Computed values

a-InGaZnO4, O atom (bonded to 1 In, 2 Ga and 1 Zn; 3.84 Å from the defect) at an O vacancy (charge +2; the missing O was bonded to 1 In, 1 Ga and 1 Zn; nearest metals In at 2.1 Å, Ga at 2.3 Å, Zn at 2.4 Å, In at 3.0 Å and In at 3.4 Å) by r2SCAN (remark: not checked against measurements; a learned potential made the glass; without the cell's charged background, about 0.2 eV higher per unit of positive charge; with the core hole its sign may differ) -> ΔEB(O 1s, initial state) with respect to the pristine-film O average 0.18 eV, defect-induced initial-state shift in the O 1s binding energy of the same atom -0.01 eV
the Σ99 (771)[1-10] symmetric tilt grain boundary in diamond-cubic Si by r2SCAN (remark: a lower structure may exist; may depend on the cell's size) -> largest interstitial site radius, taken to the nearest atomic centre rather than the atom's surface 2.72 Å
Ru(0001), with a quarter layer of O in hcp hollows (2×2), reaction BuSH → SBu* + H* (by S-H scission, on the surface's metal atoms; BuSH = butanethiol), 1.01 nm² cell by RPBE//r2SCAN+rVV10 (remark: not checked against measurements) -> reaction energy from the separated reactants to the adsorbed products, with the surface annealed -0.63 eV
α-quartz SiO2, complex formed by a nitrogen dopant on an oxygen site and an arsenic dopant on a silicon site (N_O–As_Si), charge +1, spin 1/2, about C1 symmetry, nucleus: O with 2 Si at 1.60 to 1.63 Å, 2.76 Å from the atom with the most spin by r2SCAN on HSE06 geometries (remark: in a test radical the isotropic part was over 25% off the all-electron value) -> ¹⁷O Fermi contact term -0.91 MHz, ¹⁷O axial hyperfine parameter b with A∥ = a + 2b -2.87 MHz
alpha-Al2O3 (space group R-3c), manganese interstitial (Mn_i) by DD-RSH-CAM (remark: a lower state may be missing; this method missed its lab check on levels) -> PL FWHM (300 K, hole capture, initial charge +1) 0.89 eV
clean molybdenum (110) surface, tricarbonyl(2,3-dimethylbutadiene)ruthenium adsorbed, cell footprint 1.12 nm² by RPBE//r2SCAN+rVV10 (remark: not checked against measurements) -> non-dissociative adsorption energy (negative if bound) -2.37 eV
beta-Si3N4 (space group P6_3/m), native nitrogen interstitial (N_i), ground-state configuration in each charge state by HSE06 (remark: not checked against measurements) -> change in charged-state formation energy at EF = VBM, q = -1, hydrostatic ΔV/V = -1.5% 176 meV, change in charged-state formation energy at EF = VBM, q = -1, hydrostatic ΔV/V = +1.5% -181 meV, change in defect formation energy at -1% strain under uniaxial stress along [100] for charge state -1, most favorable orientation, Fermi level at the VBM -60 meV, change in defect formation energy at +1% strain under uniaxial stress along [100] for charge state -1, most favorable orientation, Fermi level at the VBM -201 meV
substrate-free HfO2 film 8 cation layers thick, cut parallel to the (110) plane of the cubic Fm-3m crystal, each surface carrying 3 added H2O per 36 Å² by r2SCAN+rVV10 (remark: not checked against measurements; the film left that phase as it relaxed, and what it became depends on the search; some molecules are loosely bound and turn easily; sensitive to the arrangement of H) -> cation Bader charge averaged over cation layer 7 (layer 1 at the face with the higher vacuum level) 2.66 e, cation Bader charge averaged over cation layer 8 (layer 1 at the face with the higher vacuum level) 2.68 e